Calculated properties

Compound & Space group & Method & Remark & Result \\
\hline
PdNi$_5$GeSi$_5$ & #25 & MACE-MPA-0 (machine-learned potential) & doubtful & G$_{Hill}$ 58.64 GPa; Young's modulus E in the Hill approximation 156.9 GPa; elastic constant C$_{11}$ 180.3 GPa; elastic constant C$_{12}$ 148.6 GPa; elastic constant C$_{13}$ 118.4 GPa; elastic constant C$_{33}$ 360.9 GPa \\
MoCrSb$_4$ & #3 & PET-OMat-S (machine-learned potential) & - & G$_{Hill}$ 35.12 GPa; Young's modulus E in the Hill approximation 86.82 GPa; polycrystalline Poisson's ratio ν (Hill average) 0.236; longitudinal acoustic velocity (polycrystalline average) 3.675 km s⁻¹; isotropic aggregate V$_S$ 2.160 km s⁻¹; Debye temperature from elastic constants 249.4 K \\